When thermal ALD of Mo on Mo(110) from MoHCp(CO)3, then (CH3)2NNH2 (doses: 10 Pa for 2 s then 100 Pa for 10 s, with 5 s purges) is calculated with a mean-field microkinetic model on optB88-vdW//rev-vdW-DF2 (worse than guessing on published processes) (remark: this model missed its lab check; the model has no sink for the precursor's carbon, so any that stays limits growth; no growth of Mo, with solid C favoured; that may be false, as this functional puts deposition too far uphill), the net Mo atom uptake per ALD cycle at 100 °C is 0.00 atoms/nm², the net Mo atom uptake per ALD cycle at 200 °C is 0.00 atoms/nm², the net Mo atom uptake per ALD cycle at 300 °C is 0.00 atoms/nm² and the net Mo atom uptake per ALD cycle at 400 °C is 0.00 atoms/nm².